First-principles data

Q: What does r2SCAN give for Ga2Ge2O7 (space group C2/m)?
A: The crystallographic density D_x is 5.327 g/cm³, the mean nearest-neighbour distance is 1.783 Å, the a is 6.114 Å, the b-axis lattice constant is 8.453 Å, the unit cell dimension c is 4.888 Å and the lattice angle β of the conventional cell is 101.8 deg.

Q: What does r2SCAN give for La2Au3Zn (space group Pmm2)?
A: The crystallographic density D_x is 10.82 g/cm³, the mean nearest-neighbour distance is 2.841 Å, the a is 3.795 Å, the b-axis lattice constant is 4.647 Å, the unit cell dimension c is 8.124 Å and the average nearest-neighbor distance at the 3-coordinate Zn site is 2.598 Å.

Q: What does r2SCAN give for AuAlSe2 (space group I-42d)?
A: The crystallographic density D_x is 6.547 g/cm³, the mean nearest-neighbour distance is 2.458 Å, the a is 5.897 Å, the unit cell dimension c is 11.14 Å and the mean separation ⟨d⟩ between gold and its 4 closest neighbors is 2.619 Å.

Task: estimate the r2SCAN result for Mg4SiSn (space group P4/mmm).
Answer: crystallographic density D_x 2.881 g/cm³, mean nearest-neighbour distance 2.810 Å, a 4.623 Å, unit cell dimension c 6.580 Å and average nearest-neighbor distance at the 8-coordinate Si site 2.797 Å

Task: estimate the PBEsol result for Ca2CuPt3 (space group R-3m).
Answer: crystallographic density D_x 11.41 g/cm³, mean nearest-neighbour distance 2.746 Å, a 5.428 Å, unit cell dimension c 12.47 Å and average nearest-neighbor distance at the 6-coordinate Cu site 2.603 Å

Task: estimate the r2SCAN result for AlGa3N3P (space group Cm).
Answer: crystallographic density D_x 4.869 g/cm³, mean nearest-neighbour distance 1.995 Å, a 12.33 Å, b-axis lattice constant 3.336 Å, unit cell dimension c 5.753 Å and lattice angle β of the conventional cell 117.0 deg

Q: What does r2SCAN give for Li3Sb (space group Fm-3m) (biaxially strained by +1% in the (001) plane)?
A: The crystallographic density D_x is 3.363 g/cm³, the mean nearest-neighbour distance is 2.839 Å, the smallest first-neighbour distance of antimony is 2.839 Å, the maximum distance from Sb to its first-shell neighbors is 2.839 Å and the perpendicular strain ε_⊥ along the (001) normal is -0.928 %.
When unstrained Li3Sb (β, Fm-3m) is measured, the density is 3.29 g/cm³.

Task: estimate the r2SCAN result for Sr2Ag3AuAl6 (space group P-6m2).
Answer: crystallographic density D_x 5.912 g/cm³, mean nearest-neighbour distance 2.813 Å, a 5.622 Å, unit cell dimension c 8.801 Å, mean separation ⟨d⟩ between silver and its 6 closest neighbors 2.738 Å and mean separation ⟨d⟩ between gold and its 6 closest neighbors 2.721 Å

Q: What does r2SCAN give for WTi (space group P42/mmc)?
A: The crystallographic density D_x is 11.81 g/cm³, the mean nearest-neighbour distance is 2.599 Å, the a is 5.054 Å, the unit cell dimension c is 5.104 Å and the average nearest-neighbor distance at the 14-coordinate Ti site is 2.948 Å.

Q: What does r2SCAN give for TiNbTa4 (space group F-43m)?
A: The crystallographic density D_x is 12.77 g/cm³, the mean nearest-neighbour distance is 2.864 Å, the a is 7.661 Å and the average nearest-neighbor distance at the 6-coordinate Ta site is 2.709 Å.

Q: What does r2SCAN give for MoPd2 (space group Immm)?
A: The crystallographic density D_x is 11.55 g/cm³, the mean nearest-neighbour distance is 2.724 Å, the a is 2.739 Å, the b-axis lattice constant is 3.952 Å, the unit cell dimension c is 8.203 Å and the average nearest-neighbor distance at the 12-coordinate Pd site is 2.757 Å.

Task: estimate the r2SCAN result for RuRh3 (space group Pmmm).
Answer: crystallographic density D_x 12.41 g/cm³, mean nearest-neighbour distance 2.662 Å, a 2.683 Å, b-axis lattice constant 3.805 Å, unit cell dimension c 5.371 Å and average nearest-neighbor distance at the 12-coordinate Rh site 2.689 Å

Q: What does PBEsol give for Nb2Se5 (space group C2/m) (remark: doubtful)?
A: The crystallographic density D_x is 4.621 g/cm³, the b-axis lattice constant is 4.796 Å and the unit cell dimension c is 5.787 Å.

Q: What does PBEsol give for Nb3RuN4 (space group P-3m1)?
A: The crystallographic density D_x is 8.705 g/cm³, the mean nearest-neighbour distance is 2.185 Å, the a is 2.927 Å, the unit cell dimension c is 11.21 Å and the average nearest-neighbor distance at the 6-coordinate Nb site is 2.203 Å.

Task: estimate the HSE06 result for Ga3Al2BN6 (space group P3m1).
Answer: crystallographic density D_x 4.882 g/cm³, mean nearest-neighbour distance 1.825 Å, a 3.063 Å, unit cell dimension c 14.98 Å and average distance from the N site to its first coordination shell 1.872 Å

Q: What does r2SCAN give for Na2HgSnS3Te (space group Cm)?
A: The crystallographic density D_x is 4.379 g/cm³, the mean nearest-neighbour distance is 2.563 Å, the a is 8.234 Å, the b-axis lattice constant is 8.172 Å, the unit cell dimension c is 7.224 Å and the lattice angle β of the conventional cell is 113.2 deg.

Q: What does r2SCAN+rVV10 give for InAl3N3Sb (space group P3m1)?
A: The crystallographic density D_x is 5.022 g/cm³, the mean nearest-neighbour distance is 2.041 Å, the a is 3.119 Å, the unit cell dimension c is 14.11 Å and the average distance from the In site to its first coordination shell is 2.264 Å.

Task: estimate the r2SCAN result for Mg4S2SeTe (space group R3m).
Answer: crystallographic density D_x 2.926 g/cm³, mean nearest-neighbour distance 2.519 Å, a 4.187 Å, unit cell dimension c 41.27 Å and average nearest-neighbor distance at the 4-coordinate Mg site 2.574 Å

Q: What does r2SCAN give for MnNi5Sn2N2 (space group I4/mmm)?
A: The crystallographic density D_x is 8.624 g/cm³, the mean nearest-neighbour distance is 2.102 Å, the a is 5.521 Å, the unit cell dimension c is 7.754 Å, the mean separation ⟨d⟩ between manganese and its 2 closest neighbors is 1.962 Å and the mean separation ⟨d⟩ between nickel and its 2 closest neighbors is 1.945 Å.

Task: estimate the PBEsol result for CsRbLi2Te2 (space group P4mm).
Answer: crystallographic density D_x 4.111 g/cm³, mean nearest-neighbour distance 3.130 Å, a 4.940 Å, unit cell dimension c 8.068 Å and average nearest-neighbor distance at the 14-coordinate Rb site 3.915 Å

Q: What does r2SCAN give for Au3NbTe4 (space group P-43m)?
A: The crystallographic density D_x is 8.013 g/cm³, the mean nearest-neighbour distance is 2.719 Å, the a is 6.278 Å and the average nearest-neighbor distance at the 4-coordinate Au site is 2.719 Å.

Task: estimate the r2SCAN result for SbGa2Al2N5 (space group R3m).
Answer: crystallographic density D_x 5.353 g/cm³, mean nearest-neighbour distance 1.945 Å, a 3.154 Å, unit cell dimension c 41.62 Å and average nearest-neighbor distance at the 4-coordinate Sb site 2.271 Å

Task: estimate the r2SCAN result for CO2 (space group Pna21).
Answer: crystallographic density D_x 3.221 g/cm³, mean nearest-neighbour distance 1.384 Å, a 4.076 Å, b-axis lattice constant 5.532 Å, unit cell dimension c 4.025 Å and average nearest-neighbor distance at the 4-coordinate C site 1.394 Å
Experiment gives CO2 (solid, Pa-3) a density of 1582 kg/m³ (183 K).

Q: What does r2SCAN give for Sr5MgS6 (space group C2/m)?
A: The crystallographic density D_x is 3.491 g/cm³, the mean nearest-neighbour distance is 2.872 Å, the a is 7.254 Å, the b-axis lattice constant is 12.57 Å, the unit cell dimension c is 7.245 Å and the lattice angle β of the conventional cell is 109.5 deg.